| formula | space group | method | volume per atom [Å³/atom] |
|---|---|---|---|
| Fe3Ta2Mo2O12 | P1 | r²SCAN+U | 11.7 |